CrSeS (P-6m2, hexagonal) by r²SCAN+rVV10 -> Vzz(Se) -13.0 ×10²¹ V/m², quadrupole asymmetry parameter for selenium 0.16, Vzz(S) -5.74 ×10²¹ V/m², quadrupole asymmetry parameter for sulfur 0.06, S quadrupolar coupling magnitude 9.64 MHz, highest ν_NQR(S) 4.82 MHz
cesium gold neptunium telluride CsAuNpTe3 (Cmcm, orthorhombic) by r²SCAN+rVV10 shifted to the HSE06 gap -> RI (long-wavelength limit) 2.90, ion-clamped dielectric constant 8.43, refractive index at a wavelength of 589 nm 3.00, long-wavelength birefringence 0.506, double refraction for 589 nm light 0.610, direct absorption onset at α = 1 μm⁻¹ 1.51 eV
ordered Rb0.5Na1.5AuSb (Pm, monoclinic) by r²SCAN with spin–orbit coupling -> valence-band spin splitting Δv 8 meV, valence-band spin-splitting constant 0.24 eV Å, conduction-band spin splitting 11 meV, k-linear conduction-band spin-splitting coefficient 0.77 eV Å
manganese uranium chloride MnUCl6 (P-31c, trigonal) by r²SCAN+U+rVV10 -> total magnetic moment per atom 0.88 Bohr magnetons per atom
intermetallic Sc2Co2In (Immm, orthorhombic) by r2SCAN -> Vzz(Sc) -1.32 ×10²¹ V/m², quadrupole asymmetry parameter for scandium 0.59, Sc quadrupolar coupling magnitude 7.01 MHz, highest ν_NQR(Sc) 1.45 MHz, Vzz(Co) 1.31 ×10²¹ V/m², quadrupole asymmetry parameter for cobalt 0.08
intermetallic V2CoRh (P4/mmm, tetragonal) by r2SCAN -> maximum spin moment within an atomic sphere 1.18 Bohr magnetons
CoOF3 (C2/m, monoclinic) by r²SCAN+U+rVV10 -> bulk/shear modulus ratio 3.34, compressional wave velocity 4.16 km/s, shear wave velocity 1.93 km/s, Debye-averaged speed of sound 2.17 km/s, TD 285 K, amorphous limit of the lattice thermal conductivity 0.87 W/m·K
ScFe2C2 (Fddd) by r2SCAN -> log-log slope of magnetic moment versus volume 11.6, bulk modulus B 244 GPa